Calculated properties

An In atom (bonded to 6 O; to 5 O without the defect; 2.73 Å from the defect) at an O vacancy holding two H (charge +2; as one H on metal and a hydroxyl; the missing O was bonded to 2 In and 2 Ga; nearest metals Ga at 1.9 Å, In at 2.2 Å, In at 2.3 Å, Ga at 3.3 Å and Ga at 3.5 Å) in a-InGaO (In:Ga = 2:1) was studied in LAK on r2SCAN geometries (remark: such values missed their lab check, which had only other elements; a learned potential made the glass; the sign means little, as η is near 1), where its indium-115 quadrupolar coupling C_Q equals -174 MHz.

Within LAK on r2SCAN geometries, an In atom (bonded to 5 O; 3.92 Å from the defect) at interstitial H (charge -1; as H on metal; nearest metals In at 1.9 Å, In at 2.0 Å, In at 2.2 Å, In at 3.0 Å and Zn at 3.3 Å) in a-InZnO (In:Zn = 2:1) (remark: such values missed their lab check, which had only other elements; a learned potential made the glass; usually not the lowest form at this charge; includes a lasting rearrangement of the glass) is found to have an indium-115 quadrupolar coupling C_Q of 183 MHz.